Task: estimate the r2SCAN meta-GGA result for an In atom (neighbours O at 2.03, 2.05, 2.22, 2.26, 2.27 and 2.60 Å; nearest metal Zn at 3.13 Å; 4.59 Å from the defect) at an O vacancy holding one H (charge 0; as H on metal; the missing O was bonded to 2 In and 1 Ga; nearest metals In at 1.7 Å, In at 2.1 Å, Ga at 2.9 Å, Zn at 3.0 Å and Ga at 3.1 Å) in underdense amorphous InGaZnO4 of density 5.53 g/cm³ (remark: not checked against measurements; a learned potential made the glass; it may ionize in a larger cell; this method's Ga and In couplings were 30 to 70% too small in two measured radicals; the isotropic part lacks core polarization; this form is never the stable one in HSE06).
Answer: isotropic ¹¹⁵In hyperfine coupling 89.4 MHz, principal ¹¹⁵In hyperfine value (smallest in size) 88.7 MHz, principal ¹¹⁵In hyperfine value (middle in size) 89.1 MHz and principal ¹¹⁵In hyperfine value (largest in size) 90.5 MHz

Q: What does r2SCAN meta-GGA give for an In atom (neighbours O at 2.09, 2.10, 2.15, 2.16, 2.26 and 2.39 Å; nearest metal In at 3.06 Å; 4.87 Å from the defect) at an O vacancy with one H 2.4 Å away (charge 0; as H on metal; the missing O was bonded to 2 In and 1 Ga; the metals nearest to the vacant site are Ga at 1.7 Å, In at 2.0 Å, In at 2.6 Å, In at 3.1 Å and Ga at 3.5 Å) in In-Ga-O in the amorphous phase (In:Ga at. ratio 1:2) (remark: not checked against measurements; a learned potential made the glass; this method's Ga and In couplings were 30 to 70% too small in two measured radicals; the isotropic part lacks core polarization; this form is never the stable one in HSE06)?
A: The isotropic ¹¹⁵In hyperfine coupling is 142 MHz, the principal ¹¹⁵In hyperfine value (smallest in size) is 139 MHz, the principal ¹¹⁵In hyperfine value (middle in size) is 139 MHz and the principal ¹¹⁵In hyperfine value (largest in size) is 147 MHz.

Q: What does r2SCAN meta-GGA give for an In atom (neighbours O at 2.08, 2.12, 2.22, 2.26 and 2.34 Å; nearest metal Ga at 2.98 Å; 3.16 Å from the defect) at an O vacancy holding one H (charge 0; as H on metal; the missing O was bonded to 2 In and 1 Ga; nearest metals Ga at 2.0 Å, In at 2.1 Å, In at 2.2 Å, In at 3.2 Å and Zn at 3.3 Å) in In-Ga-Zn oxide (amorphous, 1:2:1 metal atomic ratio) (remark: not checked against measurements; a learned potential made the glass; it may ionize in a larger cell; this method's Ga and In couplings were 30 to 70% too small in two measured radicals; the isotropic part lacks core polarization; this form is never the stable one in HSE06)?
A: The isotropic ¹¹⁵In hyperfine coupling is 1149 MHz, the principal ¹¹⁵In hyperfine value (smallest in size) is 1129 MHz, the principal ¹¹⁵In hyperfine value (middle in size) is 1129 MHz and the principal ¹¹⁵In hyperfine value (largest in size) is 1188 MHz.

Task: estimate the HSE06 on r²SCAN geometries result for an In atom (neighbours O at 2.06, 2.13 and 2.19 Å; nearest metal Ga at 3.12 Å; 2.06 Å from the defect) with the most spin in its sphere at an O vacancy (charge +1; the missing O was bonded to 1 In and 2 Ga; nearest metals In at 2.1 Å, Ga at 2.2 Å, Ga at 2.4 Å, Ga at 2.8 Å and Ga at 2.8 Å) in In-Ga-O in the amorphous phase (In:Ga at. ratio 1:5) (remark: not checked against measurements; a learned potential made the glass; this method's Ga and In couplings were 30 to 70% too small in two measured radicals; the isotropic part lacks core polarization; this form is never the stable one in HSE06).
Answer: isotropic ¹¹⁵In hyperfine coupling 6966 MHz, principal ¹¹⁵In hyperfine value (smallest in size) 6880 MHz, principal ¹¹⁵In hyperfine value (middle in size) 6880 MHz and principal ¹¹⁵In hyperfine value (largest in size) 7138 MHz

Task: estimate the LAK on r²SCAN geometries result for an In atom (neighbours O at 2.07, 2.12, 2.13, 2.16 and 2.34 Å; nearest metal Zn at 3.11 Å; 5.35 Å from the defect) at an O vacancy holding one H (charge 0; as H on metal; the missing O was bonded to 3 In; nearest metals In at 2.1 Å, In at 2.2 Å, In at 2.3 Å, Ga at 3.0 Å and Zn at 3.4 Å) in In-Ga-Zn oxide (amorphous, 4:2:3 metal atomic ratio) (remark: not checked against measurements; a learned potential made the glass; it may ionize in a larger cell; the isotropic part lacks core polarization; this form is never the stable one in HSE06).
Answer: isotropic ¹¹⁵In hyperfine coupling 94.0 MHz, principal ¹¹⁵In hyperfine value (smallest in size) 93.0 MHz, principal ¹¹⁵In hyperfine value (middle in size) 93.0 MHz and principal ¹¹⁵In hyperfine value (largest in size) 95.0 MHz

Task: estimate the HSE06 on r²SCAN geometries result for an In atom (neighbours O at 2.09, 2.18, 2.19 and 2.27 Å; nearest metal Zn at 3.03 Å; 1.96 Å from the defect) with the most spin in its sphere at an O vacancy with one H 3.5 Å away (charge 0; as H on metal; the missing O was bonded to 3 In; the metals nearest to the vacant site are In at 2.0 Å, In at 2.3 Å, In at 2.5 Å, In at 2.8 Å and Zn at 3.4 Å) in amorphous In-Ga-Zn oxide (In:Ga:Zn = 5:1:6) (remark: not checked against measurements; a learned potential made the glass; it may ionize in a larger cell; this method's Ga and In couplings were 30 to 70% too small in two measured radicals; the isotropic part lacks core polarization; this form is never the stable one in HSE06).
Answer: isotropic ¹¹⁵In hyperfine coupling 3025 MHz, principal ¹¹⁵In hyperfine value (smallest in size) 2944 MHz, principal ¹¹⁵In hyperfine value (middle in size) 2950 MHz and principal ¹¹⁵In hyperfine value (largest in size) 3182 MHz

Q: What does r2SCAN meta-GGA give for an In atom (neighbours O at 2.06, 2.08, 2.09, 2.13 and 2.18 Å; nearest metal Ga at 3.00 Å; 5.25 Å from the defect) at an O vacancy holding one H (charge 0; as H on metal; the missing O was bonded to 1 In and 2 Ga; nearest metals Ga at 1.8 Å, In at 2.1 Å, Ga at 2.8 Å, In at 3.5 Å and Ga at 3.7 Å) in In-Ga-O in the amorphous phase (In:Ga at. ratio 1:1) (remark: not checked against measurements; a learned potential made the glass; it may ionize in a larger cell; this method's Ga and In couplings were 30 to 70% too small in two measured radicals; the isotropic part lacks core polarization; this form is never the stable one in HSE06)?
A: The isotropic ¹¹⁵In hyperfine coupling is 100 MHz, the principal ¹¹⁵In hyperfine value (smallest in size) is 99.0 MHz, the principal ¹¹⁵In hyperfine value (middle in size) is 99.0 MHz and the principal ¹¹⁵In hyperfine value (largest in size) is 103 MHz.

Q: What does LAK on r²SCAN geometries give for an In atom (neighbours O at 2.13, 2.15, 2.17, 2.23, 2.32 and 2.36 Å; nearest metal Zn at 3.15 Å; 5.19 Å from the defect) at an O vacancy with one H 2.7 Å away (charge 0; as H on metal; the missing O was bonded to 1 In and 2 Zn; the metals nearest to the vacant site are In at 1.7 Å, Zn at 2.2 Å, Zn at 2.5 Å, Zn at 2.6 Å and Zn at 3.1 Å) in In-Zn-O in the amorphous phase (In:Zn at. ratio 1:5) (remark: not checked against measurements; a learned potential made the glass; the isotropic part lacks core polarization; this form is never the stable one in HSE06)?
A: The isotropic ¹¹⁵In hyperfine coupling is -17.0 MHz, the principal ¹¹⁵In hyperfine value (smallest in size) is -15.5 MHz, the principal ¹¹⁵In hyperfine value (middle in size) is -17.7 MHz and the principal ¹¹⁵In hyperfine value (largest in size) is -17.8 MHz.

Q: What does LAK on r²SCAN geometries give for the metal with the most spin at an O vacancy holding one H (charge 0; with one electron trapped on metals) in In-Zn-O in the amorphous phase (In:Zn at. ratio 2:1) (remark: not checked against measurements; a learned potential made the glass; the isotropic part lacks core polarization; such forms are almost never the stable ones; most sites may ionize in a larger cell; some sites aren't minima in HSE06; some sites ionize in HSE06; some sites have a separate and much higher structure than the next lower charge's)?
A: The isotropic ¹¹⁵In hyperfine coupling (mean over 11 sites where that is In) is 2815 MHz, the isotropic ¹¹⁵In hyperfine coupling (lowest of 11 sites where that is In) is 935 MHz, the isotropic ¹¹⁵In hyperfine coupling (highest of 11 sites where that is In) is 5118 MHz, the scatter (1σ) of the isotropic ¹¹⁵In hyperfine coupling (over 11 sites where that is In) is 1362 MHz, the isotropic ¹¹⁵In hyperfine coupling (mean over the 3 sites where it's bonded to 3 O) is 2830 MHz and the isotropic ¹¹⁵In hyperfine coupling (mean over the 6 sites where it's bonded to 4 O) is 2726 MHz.

Task: estimate the HSE06 on r²SCAN geometries result for an In atom (neighbours O at 2.05, 2.12, 2.12 and 2.14 Å; nearest metal Ga at 2.97 Å; 1.92 Å from the defect) at an O vacancy with one H 3.2 Å away (charge 0; as H on metal; the missing O was bonded to 2 Ga and 1 Zn; the metals nearest to the vacant site are Ga at 1.8 Å, In at 1.9 Å, Zn at 1.9 Å, Ga at 3.2 Å and Ga at 3.3 Å) in In-Ga-Zn oxide (amorphous, 2:1:1 metal atomic ratio) (remark: not checked against measurements; a learned potential made the glass; this method's Ga and In couplings were 30 to 70% too small in two measured radicals; the isotropic part lacks core polarization; this form is never the stable one in HSE06).
Answer: isotropic ¹¹⁵In hyperfine coupling 816 MHz, principal ¹¹⁵In hyperfine value (smallest in size) 765 MHz, principal ¹¹⁵In hyperfine value (middle in size) 772 MHz and principal ¹¹⁵In hyperfine value (largest in size) 910 MHz

Task: estimate the HSE06 on r²SCAN geometries result for an In atom (neighbours O at 2.07, 2.12, 2.15 and 2.20 Å; nearest metal Ga at 2.94 Å; 1.98 Å from the defect) with the most spin in its sphere at an O vacancy with one H 2.8 Å away (charge 0; as H on metal; the missing O was bonded to 1 In, 1 Ga and 2 Zn; the metals nearest to the vacant site are Ga at 2.0 Å, In at 2.0 Å, Zn at 2.2 Å, Zn at 2.5 Å and In at 3.6 Å) in In-Ga-Zn oxide (amorphous, 3:2:1 metal atomic ratio) (remark: not checked against measurements; a learned potential made the glass; it may ionize in a larger cell; this method's Ga and In couplings were 30 to 70% too small in two measured radicals; the isotropic part lacks core polarization; this form is never the stable one in HSE06).
Answer: isotropic ¹¹⁵In hyperfine coupling 2220 MHz, principal ¹¹⁵In hyperfine value (smallest in size) 2160 MHz, principal ¹¹⁵In hyperfine value (middle in size) 2165 MHz and principal ¹¹⁵In hyperfine value (largest in size) 2337 MHz

Q: What does LAK on r²SCAN geometries give for an In atom (neighbours O at 2.08, 2.09, 2.13 and 2.17 Å; H at 2.24 Å; nearest metal Zn at 3.12 Å; 2.11 Å from the defect) at an O vacancy with one H 2.3 Å away (charge 0; as H on metal; the missing O was bonded to 3 In; the metals nearest to the vacant site are In at 1.9 Å, In at 2.1 Å, In at 2.2 Å, In at 2.9 Å and In at 3.3 Å) in In-Zn-O in the amorphous phase (In:Zn at. ratio 5:1) (remark: not checked against measurements; a learned potential made the glass; it may ionize in a larger cell; the isotropic part lacks core polarization; this form is never the stable one in HSE06)?
A: The isotropic ¹¹⁵In hyperfine coupling is 1068 MHz, the principal ¹¹⁵In hyperfine value (smallest in size) is 1019 MHz, the principal ¹¹⁵In hyperfine value (middle in size) is 1021 MHz and the principal ¹¹⁵In hyperfine value (largest in size) is 1163 MHz.

Q: What does HSE06 on r²SCAN geometries give for an In atom (neighbours O at 2.09, 2.11, 2.16, 2.20 and 2.21 Å; nearest metal In at 3.03 Å; 6.34 Å from the defect) at an O vacancy with one H 3.1 Å away (charge 0; as H on metal; the missing O was bonded to 2 Ga and 1 Zn; the metals nearest to the vacant site are In at 1.9 Å, Zn at 2.2 Å, Ga at 2.7 Å, In at 3.0 Å and Ga at 3.1 Å) in In-Ga-Zn oxide (amorphous, 1:1:2 metal atomic ratio) (remark: not checked against measurements; a learned potential made the glass; it may ionize in a larger cell; this method's Ga and In couplings were 30 to 70% too small in two measured radicals; the isotropic part lacks core polarization; this form is never the stable one in HSE06)?
A: The isotropic ¹¹⁵In hyperfine coupling is 36.7 MHz, the principal ¹¹⁵In hyperfine value (smallest in size) is 36.3 MHz, the principal ¹¹⁵In hyperfine value (middle in size) is 36.3 MHz and the principal ¹¹⁵In hyperfine value (largest in size) is 37.5 MHz.

Task: estimate the r2SCAN meta-GGA result for an In atom (neighbours O at 2.05, 2.20 and 2.20 Å; nearest metal Zn at 2.90 Å; 2.78 Å from the defect) with the most spin in its sphere at an O vacancy holding one H (charge 0; as H on metal; the missing O was bonded to 3 In and 1 Ga; nearest metals Ga at 1.8 Å, In at 2.3 Å, In at 2.5 Å, In at 2.8 Å and In at 3.5 Å) in In-Ga-Zn oxide (amorphous, 10:1:1 metal atomic ratio) (remark: not checked against measurements; a learned potential made the glass; it may ionize in a larger cell; this method's Ga and In couplings were 30 to 70% too small in two measured radicals; the isotropic part lacks core polarization; this form is never the stable one in HSE06).
Answer: isotropic ¹¹⁵In hyperfine coupling 6703 MHz, principal ¹¹⁵In hyperfine value (smallest in size) 6612 MHz, principal ¹¹⁵In hyperfine value (middle in size) 6613 MHz and principal ¹¹⁵In hyperfine value (largest in size) 6884 MHz